monoclinic Pt1 S1 Te1 in C2/m, neutral sulfur on the platinum site, 36-atom supercell, elemental reference states by rev-vdW-DF2 (remark: doubtful: it includes the strain energy of another functional's geometry) -> energy of formation 1.53 eV
triclinic Al3 Ga3 In2 Sb8 in P1, neutral aluminum vacancy (site 1 of 3), 32-atom supercell, elemental reference states by MACE-MPA-0 (machine-learned potential) -> energy of formation 1.45 eV
Nb5SnGe2 in Fmmm, neutral Sn interstitial, 32-atom cell, from the pure elements by HSE06 (remark: doubtful: it includes the strain energy of another functional's geometry) -> energy of formation 5.12 eV
trigonal Ir1 La1 Sr1 in P3m1, neutral interstitial lanthanum, 27-atom supercell, elemental reference states by r²SCAN -> energy of formation 0.79 eV